formula; space group; method; result
Ga4B3Sb7; R3m; r2SCAN; "crystal density 5.723 g/cm^3; mean distance to the closest neighbouring atom 2.419 Å; lattice parameter a 4.068 Å; unit-cell parameter c 70.69 Å; mean distance between the Sb site and its first-shell neighbors 2.480 Å"
Cu2Pt3; P-3m1; r2SCAN; "crystal density 15.90 g/cm^3; mean distance to the closest neighbouring atom 2.498 Å; lattice parameter a 4.117 Å; unit-cell parameter c 5.069 Å; mean distance between the Pt site and its first-shell neighbors 2.690 Å"